Calculated properties

non-polar orthorhombic HfO2 (space group Pbcn) doped with 6.25 cat.% Gd and charge-balanced by oxygen vacancies on 1.56% of oxygen sites, in-plane lattice fixed to the polar phase's (111) plane at +2% biaxial strain, most stable orientation of this phase, one Hf30Gd2O63 special quasirandom structure by r²SCAN+rVV10 -> mean Bader charge of Gd 2.22 e, mean Bader charge of Hf 2.73 e, mean Bader charge of O -1.37 e